Computed values

r2SCAN predicts that interstitial C in AuBe5-type ZrNi5 (space group F-43m) has a binding energy of an extra carbon atom to the host lattice of -0.80 eV, a relaxation volume Ω_rel of an interstitial carbon atom of 5.8 Å3 and a change in total magnetic moment of the cell on adding one C atom of -1.87 μB.

the study of a defect (r2SCAN, along one configuration coordinate) gives the P_S defect in TiZnCuKSe3S (space group Ama2, No. 40) a room-temperature spectral width of the acceptor emission of 0.31 eV and a defect Huang-Rhys factor S of 11.8.